Ba2BiF8 (Imm2, orthorhombic) was studied in DFT-r2SCAN, where its rms displacement at 298 K (Ba, a) equals 0.096 Å, its rms displacement at 298 K (Ba, b) equals 0.108 Å, its rms displacement at 298 K (Ba, c) equals 0.099 Å, its rms displacement at 298 K (Bi, a) equals 0.083 Å, its rms displacement at 298 K (Bi, b) equals 0.104 Å and its rms displacement at 298 K (Bi, c) equals 0.159 Å.
Within r²SCAN+rVV10, PbThI6 (P-31c) is found to have a mean phonon frequency (Pb) of 57 cm-1, a mean phonon frequency (Th) of 92 cm-1 and a mean phonon frequency (I) of 68 cm-1.
Within HSE06+SOC, Li2IrIn (F-43m, cubic) is found to have a undoped conductivity over relaxation time (300 K) of 780 ×10¹⁸ per Ω m s, a undoped conductivity over relaxation time (600 K) of 780 ×10¹⁸ per Ω m s and a undoped conductivity over relaxation time (900 K) of 770 ×10¹⁸ per Ω m s.
P-type carriers in IrSbSe4 (C2/m, monoclinic) was studied in r²SCAN+SOC (remark: The undoped crystal's own electrons and holes change the coefficient by 10 μV/K or more up to 10¹⁸ per cm³ at 600 K and up to 10¹⁹ at 900 K, and the second set's often at heavier doping and lower temperature too. Those values hang on the gap, and on giving electrons and holes the same relaxation time. r2SCAN usually makes a gap too narrow. HSE06 gives these bands a gap of 0.95 eV), where its Seebeck coefficient at 300 K (doping 1e+18 per cm³) equals 499 μV/K, its Seebeck coefficient at 300 K (doping 1e+19 per cm³) equals 303 μV/K, its Seebeck coefficient at 300 K (doping 1e+20 per cm³) equals 126 μV/K and its Seebeck coefficient at 300 K (doping 1e+21 per cm³) equals 72 μV/K.